First-principles data

DFT (r2SCAN) predicts that a substitutional fluorine impurity (F_O) in an amorphous oxide of In and Zn in the atomic ratio 1:1 (O site with Zn–O = 1.95 Å and In–O = 2.05, 2.11 Å before defect formation) (remark: a learned potential made the glass; not checked against measurements; one site in one model; includes a lasting rearrangement of the glass) has a Fermi level, counted upwards from the conduction band minimum, at which the ion takes two electrons and parts into a neutral O vacancy and a distant ion (charge +1) of 0.94 eV.

DFT (r2SCAN) predicts that F on O's site in amorphous Ga-Zn oxide (Ga:Zn = 2:1) (at an O site originally bonded to Ga at 1.84 Å, Ga at 1.88 Å, Zn at 1.96 Å) (remark: a learned potential made the glass; not checked against measurements; one site in one model; includes a lasting rearrangement of the glass) has a Fermi level, counted upwards from the conduction band minimum, at which the ion takes two electrons and parts into a neutral O vacancy and a distant ion (charge +1) of 0.59 eV.